Computed values

Crystal & System & Method & Remark & Result \\
\hline
amorphous HfO$_2$ with 6.7×10¹⁴ OH/cm² & reaction O-H* + HfCp(OMe)3 → O-Hf(OMe)3* + CpH (HfCp(OMe)3 = (cyclopentadienyl)trimethoxohafnium) at a full inhibitor layer of (dimethylamino)trimethylsilane (bound by SiMe3(NMe2) + H* → SiC3H9* + C2H7N; 2.5 per nm²), less one molecule per cell,, surface cell area 1.19 nm² & r2SCAN+rVV10 & one patch of a glass that a learned potential made & Bader partial charge on the reacting O atom in the transition-state structure -1.29 e; Bader partial charge on the reacting H atom in the transition-state structure 0.44 e; Bader partial charge on the reacting Hf atom in the transition-state structure 2.69 e; Bader partial charge on the reacting C atom in the transition-state structure -0.20 e \\
bare W(110) & Mo(CO)6 adsorbed on a full inhibitor layer of aniline (bound by aniline → C6H6N* + ½ H2; 2.7 per nm²), 1.48 nm² cell & rev-vdW-DF2//r2SCAN+rVV10 & not checked against measurements & non-dissociative adsorption energy (negative if bound) -0.50 eV \\
Si(100)-(2×1), with one H on each dimer atom & reaction Si-H* + Ru(tmm)(CO)3 → Si-Ru(CO)3(tmm·H)* (Ru(tmm)(CO)3 = tricarbonyl(trimethylenemethane)ruthenium), 1.18 nm² cell & HSE06-D3(BJ)//r2SCAN+rVV10 & not checked against measurements & E(adsorbed products) − E(separated reactants), with the surface annealed -1.73 eV \\
clean (111) surface of copper & reaction HfCp(OMe)3 → Hf(C5H5)(OMe)2* + OMe* (HfCp(OMe)3 = (cyclopentadienyl)trimethoxohafnium) at a full inhibitor layer of acetylacetone (enol) (bound by Hacac → C5H7O2* + ½ H2; 2.7 per nm²), less one molecule per cell,, surface cell area 1.48 nm² & rev-vdW-DF2//r2SCAN+rVV10 & not checked against measurements; the inhibitors move aside, over an unknown barrier & reaction energy from the separated reactants to the adsorbed products 0.16 eV \\
amorphous SiO$_2$ with 4.1×10¹⁴ OH/cm² & reaction O-H* + NiCp2 → O-Ni(C5H5)* + CpH (NiCp2 = bis(cyclopentadienyl)nickel) at a full inhibitor layer of (dimethylamino)trimethylsilane (bound by SiMe3(NMe2) + H* → SiC3H9* + C2H7N; 2.8 per nm²), less one molecule per cell,, cell footprint 1.45 nm², gas pressure set to 10 Pa & transition-state theory on HSE06-D3(BJ)//r2SCAN+rVV10 & not checked against measurements; one patch of a glass that a learned potential made; the slab has a lower form; with estimated vibrations & k$_B$ T² d ln k/dT for the reaction from the adsorbed state at 250 °C 1.33 eV; log10 of the first-order rate constant for reaction of the adsorbed species, in s⁻¹, at 250 °C -1.0; log k$_b$ (base 10, backward reaction, s⁻¹) at 250 °C 8.7; decadic logarithm of the reaction probability per incident molecule at 250 °C -11.0 \\
amorphous Al2O3 with 7.2 F per nm² & tetrakis(ethylmethylamido)hafnium adsorbed, 2.22 nm² cell, gas at 10 Pa & transition-state theory on rev-vdW-DF2//r2SCAN+rVV10 & not checked against measurements; includes a rearrangement of the surface; one patch of a glass that a learned potential made; the slab has a lower form & log10 θ$_{eq}$ of the intact molecule at 250 °C, neglecting reactions 0.0 \\
clean (0001) surface of ruthenium & (cyclopentadienyl)tris(dimethylamido)hafnium adsorbed on a full inhibitor layer of butyl(dimethylamino)dimethylsilane (bound by SiMe2(nBu)(NMe2) → SiC8H20N* + ½ H2; 1.9 per nm²), less one molecule per cell,, surface cell area 1.57 nm² & transition-state theory on rev-vdW-DF2//r2SCAN+rVV10 & not checked against measurements; with estimated vibrations & k$_B$ T² d ln k$_{des}$/dT for molecular desorption at 250 °C 1.72 eV; log10 of the rate constant for non-dissociative desorption in s⁻¹ at 150 °C 3.4; log10 of the rate constant for non-dissociative desorption in s⁻¹ at 250 °C 7.3; log10 of the rate constant for non-dissociative desorption in s⁻¹ at 350 °C 9.9 \\
clean TiN(100) & reaction MoCl5 → MoCl5* (between the inhibitors) at a full inhibitor layer of benzenethiol (bound by PhSH → C6H5S* + ½ H2; 2.8 per nm²), cell footprint 1.78 nm², gas pressure set to 10 Pa & transition-state theory on optB88-vdW//r2SCAN+rVV10 & not checked against measurements; a lower path may exist; from a constrained structure, not a true saddle; the inhibitors move aside, over an unknown barrier; the top may be a constrained point on the way into the layer; with estimated vibrations & log10 of the first-order rate constant for reaction of the adsorbed species, in s⁻¹, at 400 °C -1.1 \\